{"compound": "MoO3", "space_group": "Ama2", "system": "(010) surface", "expt.": "MoO3 (Pnma): ionisation energy 9.5 eV, electron affinity 6.4 eV", "method": "r2SCAN", "semilocal ionisation energy [eV]": 8.76, "semilocal electron affinity [eV]": 6.94}
{"compound": "YTa2NbO6", "space_group": "Cmcm", "system": "(001) surface", "method": "r2SCAN", "semilocal ionisation energy [eV]": 2.78, "semilocal electron affinity [eV]": 1.22}
{"compound": "dialuminium titanium pentaoxide (Al₂TiO₅)", "space_group": "P1̄, no. 2", "system": "(210) slab", "method": "r2SCAN", "semilocal ionisation energy [eV]": 7.94, "semilocal electron affinity [eV]": 4.13}